DFT results

amorphous 5:1:6 indium-gallium-zinc oxide, In atom (bonded to 6 O; 2.51 Å from the defect) at interstitial H (charge +1; as a hydroxyl; nearest metals Zn at 2.4 Å, Zn at 2.5 Å, In at 2.5 Å, Zn at 2.5 Å and Ga at 2.6 Å) / LAK on r2SCAN geometries (remark: such values missed their lab check, which had only other elements; a learned potential made the glass) / ¹¹⁵In quadrupole coupling C_Q (eQV_zz/h) -229 MHz
WOCl4(ads) → WCl4(ads) + O(ads) on Si-terminated tetragonal WSi2(112) / harmonic transition-state theory on RPBE//rev-vdW-DF2 (remark: the surface itself rearranges; a lower path, on which other bonds change too, may exist; a reactant or product has no intact minimum) / log₁₀ of the forward rate constant k_f (s⁻¹) at 200 °C -0.3 / log₁₀ of the forward rate constant k_f (s⁻¹) at 300 °C 2.0 / log₁₀ of the forward rate constant k_f (s⁻¹) at 400 °C 3.6 / log10 of the reactive sticking coefficient at 300 °C -8.8
amorphous 10:1:1 indium-gallium-zinc oxide, O atom (neighbours In at 2.11 Å (which has 5 O), In at 2.23 Å (6 O), In at 2.25 Å (5 O), In at 2.42 Å (5 O); 2.62 Å from the defect) at an O vacancy (charge 0; the missing O was bonded to 3 In; nearest metals In at 1.8 Å, In at 1.8 Å, In at 3.0 Å, In at 3.2 Å and In at 3.5 Å) / r2SCAN with half a core hole (remark: such values missed their lab check; a learned potential made the glass) / defect-induced shift of the same atom's O K-edge onset -0.60 eV / shift in the center of gravity of the O K-edge absorption relative to the same atom without the defect -0.51 eV
Mg2Ga (space group P-62c, hexagonal), relaxed using the r2SCAN functional / LAK + Boltzmann transport with a constant mean free path (remark: the same calculation in r2SCAN missed its lab check) / 295 K ordinary Hall coeff. (low field, B along a, − for electrons, + for holes) 0.668 ×10⁻¹⁰ m³/C / low-field ordinary R_H (295 K, H ∥ c) 3.23 ×10⁻¹⁰ m³/C / orientationally averaged weak-field ordinary Hall coefficient at 295 K 1.52 ×10⁻¹⁰ m³/C
wurtzite-structure ZnO with 33.3% of its cation sites occupied by Sr, zero external stress, random alloy modelled by one Zn32Sr16O48 SQS, no domain walls / r2SCAN+rVV10 (remark: this method missed its lab check; uncertain, as one strain is very soft; linear only in small strains) / piezo coefficient d33 42.3 pm/V / piezo coefficient d31 -25.9 pm/V / piezo coefficient d15 -40.1 pm/V
free pair of neutral bromine and bismuth atoms, lowest state found, referenced to the free atoms / scalar-relativistic PBE0 (remark: not checked against measurements; lacks spin-orbit coupling, which matters here) / V(r = 1.8 Å) 7.985 eV / V(r = 2 Å) 1.466 eV / V(r = 2.2 Å) -1.431 eV / V(r = 2.4 Å) -2.526 eV
amorphous In-Ga-Zn oxide (In:Ga:Zn = 1:3:2), O atom (bonded to 2 In and 2 Ga; 3.28 Å from the defect) at interstitial H (charge -1; as a hydroxyl; nearest metals Ga at 2.4 Å, Zn at 2.7 Å, Ga at 2.9 Å, In at 3.1 Å and In at 3.2 Å) / LAK on r2SCAN geometries (remark: such values missed their lab check; a learned potential made the glass; metals trap two of the electrons, and in HSE06 such forms are almost never as stable as charge +1; includes a lasting rearrangement of the glass) / ¹⁷O quadrupolar coupling constant C_Q -1.92 MHz
bare Co(0001), surface Co atom (bonded to 9 Co, and to F of the adsorbate; level with the adsorbate-free surface's top heavy atom; one of 6 alike) beside reacted ClF3 (split into Cl (on Co) and 3 × F (on Co)), coverage 1.19 per nm² / RPBE ΔSCF on r2SCAN+rVV10 geometries (remark: its lab check passed, but had no case like this; its calibration, in a metal, may not carry over; other products may be lower; about the mean of a spin-split line) / cobalt 2p3/2 electron binding energy below the Fermi level after calibration against a single experimental peak 778.13 eV
CH3CH2CHC adsorbed on NiSi(111) exposing both Ni and Si atoms / RPBE//rev-vdW-DF2 (remark: the same calculation in rev-vdW-DF2 missed its lab check) / energy of formation from CH4(g) and H2(g) 4.17 eV
HF on unpassivated In0.5Ga0.5As(110), non-dissociative adsorption, θ = 0.69 nm⁻² / RPBE-D3//r2SCAN+rVV10 (remark: the same calculation in r2SCAN+rVV10 missed its lab check; the alloy is an ordered stand-in) / adsorption energy, defined as E(adsorbate/surface) − E(surface) − E(free adsorbate) -0.44 eV
amorphous InGaZnO4 quenched at 270 K/ps, O atom (bonded to 1 In, 1 Ga and 2 Zn; 3.16 Å from the defect) at interstitial H (charge -1; as H on metal; nearest metals Zn at 1.6 Å, Zn at 2.0 Å, In at 2.7 Å, Ga at 2.8 Å and Zn at 3.1 Å) / DFT-r2SCAN (remark: not checked against measurements; a learned potential made the glass; usually not the lowest form at this charge; includes a lasting rearrangement of the glass; without the cell's charged background, about 0.2 eV higher per unit of positive charge; with the core hole its sign may differ) / initial-state contribution to the O 1s binding energy shift from the average over O atoms in the defect-free film 0.11 eV / defect-induced initial-state shift in the O 1s binding energy of the same atom 0.22 eV
ZrO2:Y,Si (P21/c monoclinic), Y on 12.5% and Si on 6.25% of cation sites, compensating vacancies on 3.12% of O sites, fully relaxed, single Zr26Y4Si2O62 SQS / r2SCAN+rVV10 (remark: not checked against measurements; the monoclinic phase is strongly distorted) / E − E_Pca2_1 -0.3 meV per formula unit
interstitial H in amorphous In-Ga-Zn oxide (In:Ga:Zn = 2:3:1), mean over samples / HSE06 (relaxed in HSE06) (remark: a learned potential made the glass; not checked against measurements; the RPA puts such levels lower in energy; some of its traps are shallow in r2SCAN, and may ionise in a larger cell) / depth of the thermodynamic transition level ε(+1/-1) below the CBM, using the most stable site for each charge -0.48 eV
free pair of neutral hydrogen and argon atoms, for the lowest-energy unrestricted determinant found / scalar-relativistic r2SCAN / total spin squared ⟨S²⟩ at an interatomic distance of 0.6 Å 0.75 / total spin squared ⟨S²⟩ at an interatomic distance of 0.7 Å 0.75 / total spin squared ⟨S²⟩ at an interatomic distance of 0.8 Å 0.75 / total spin squared ⟨S²⟩ at an interatomic distance of 0.9 Å 0.75 / total spin squared ⟨S²⟩ at an interatomic distance of 1 Å 0.75 / total spin squared ⟨S²⟩ at an interatomic distance of 1.1 Å 0.75
TS2 structure for aqueous-phase Si–O scission of Si(OSiH3)(OH)2-OH (a molecular model of SiO2) by the HF2⁻ anion, 3 further explicit waters, etchant at 1 mol/L, associative path; at this point: 2 H transfers / B3LYP-D4/C-PCM / silicon–oxygen separation along the bond to the leaving group 1.772 Å / magnitude of the imaginary vibrational frequency 607 cm-1
monoclinic (P21/c) HfO2 with Sr on 6.25% of the cation sites and compensating vacancies on 3.12% of the O sites, clamped to the polar phase's (111) plane at 0% biaxial strain, in its own lowest orientation, one quasi-random Hf30Sr2O62 cell / DFT-r2SCAN (remark: not checked against measurements; the monoclinic phase is strongly distorted) / pseudocubic short-axis length 5.096 Å / intermediate-length cell edge in the pseudocubic setting 5.194 Å / longest pseudocubic lattice parameter 5.412 Å